Simulation summary

We ran r²SCAN with spin–orbit coupling on MnPd3O6 (Cmmm) and found that its μ_orb of Mn (spins ∥ a) is -0.003 Bohr magnetons and its Mn orbital magnetic moment (spin quantization axis along b) is -0.001 Bohr magnetons. When Mn(SO4)2 (P-1) is calculated with r²SCAN+U+rVV10 shifted to the HSE06 gap, the refractive index (589 nm, 45° from c) is 2.10, the real part of the refractive index at 589 nm with the electric field 18° off the b axis is 2.24 and the refractive index n at 48° from [100] (λ = 589 nm) is 2.57. When Sr2SnSe3 (Immm) is calculated with r²SCAN+rVV10 shifted to the HSE06 gap, the direct absorption coefficient at 589 nm is 32 per μm. When TaNiAu (C2/m) is calculated with r²SCAN, the main component V_zz of the EFG tensor at Au is -4.44 ×10²¹ V/m², the (V_xx − V_yy)/V_zz at the Au site is 0.89, the size of the Au NMR quadrupolar coupling C_Q is 58.7 MHz and the highest nuclear quadrupole resonance frequency of gold is 33.0 MHz. When V4MnIr5 (P4/mmm) is calculated with r²SCAN, the calculated electronic band gap is 0.0 eV. When La4P2Se (R-3m) is calculated with r²SCAN+rVV10, the electronic density of states at the Fermi level N(E_F) is 0.44 per eV per atom and the γ_band is 7.28 mJ/(mol K²). We ran HSE on a native O interstitial (O_i) in KTlO2 (R-3m) and found that its (2+/+) thermodynamic transition level above the valence band edge is 0.12 eV and its (2+/+) thermodynamic transition level below the conduction band edge is 1.96 eV. When amorphous Sb7Se72Te21 is calculated with r²SCAN with HSE06's shift, the calculated Tauc gap energy E_T is 1.213 eV and the real part of the refractive index at 1550 nm is 3.080. When LiV3I8 (R-3m) is calculated with HSE, the largest magnitude of the magnetisation integrated over one V-centred atomic sphere is 2.79 Bohr magnetons. When TlVF2 (R-3m) is calculated with r²SCAN, the Curie-Weiss temperature θ_CW is -39 K. When interstitial C (C_i) in non-crystalline Si3N4 is calculated with HSE (remark: this method missed its lab check in oxides; a learned potential made the glass; only 3 of 6 sites gave a value), the std. dev. over sites, vertical level vs. VBM, +1 → +2 is 0.60 eV, the std. dev. over sites, vertical level vs. VBM, 0 → -1 is 0.17 eV, the std. dev. over sites, vertical level vs. VBM, -1 → 0 is 1.15 eV and the std. dev. over sites, vertical level vs. VBM, -2 → -3 is 0.54 eV. When Ba8Ag5Au (I-4) is calculated with r²SCAN, the main component V_zz of the EFG tensor at Au is -23.0 ×10²¹ V/m², the (V_xx − V_yy)/V_zz at the Au site is 0.00, the size of the Au NMR quadrupolar coupling C_Q is 304 MHz and the highest nuclear quadrupole resonance frequency of gold is 152 MHz.